DFT results

Crystal	System	Functional	Remark	E_sol (wurtzite ZnO consumed, monoclinic HfO2 released) [eV per Zn]	Change in vacuum-level discontinuity on dopant incorporation (surface near the dopants minus remote surface) [eV]
a free-standing (-111) film of 6 cation layers cut from monoclinic (P21/c) Hf0.5Zr0.5O2	Hf and Zr in alternate planes, bare, doped with 1 Zn for Hf and 1 O vacancy per 44 Å² cell, dopants in the second cation layer	r2SCAN on r2SCAN+rVV10 geometries	not checked against measurements	1.718	-0.06